At the r²SCAN+U level, orthorhombic VCaO₃ shows a computed lowest direct bandgap of 0.48 eV.